Calculated properties

According to r2SCAN molecular dynamics, the recoil ejection of F from the surface of H-passivated Si(111) (one H per top-layer Si) after substitution of F for H at 2.6 nm⁻² (1.15 nm² slab at 0 K, outermost F with 1 bond to substrate Si, launched at 6.659 eV along the outward normal, single run) has an instantaneous Ek of F in the surface-normal direction at 6.87 fs of 5.00 eV, an instantaneous Ek of F in the surface-normal direction at 15.18 fs of 3.16 eV, an instantaneous Ek of F in the surface-normal direction at 24.18 fs of 2.01 eV, an instantaneous Ek of F in the surface-normal direction at 36.18 fs of 1.32 eV, an instantaneous Ek of F in the surface-normal direction at 51.18 fs of 0.98 eV and an instantaneous Ek of F in the surface-normal direction at 67.68 fs of 0.80 eV.

According to r2SCAN molecular dynamics, the recoil ejection of F from the surface of fluorinated monoclinic HfO2(001), with 7.6 bridging F per nm² (kick along the outward normal to the F atom, which has 2 F-Hf bonds to the surface and is outermost, 1.06 nm² cell at 0 K, one trajectory after a recoil of 8.735 eV) (remark: the fragment may still share charge with the slab where its flight was stopped) has an instantaneous Ek of F in the surface-normal direction at 55.83 fs of 2.13 eV.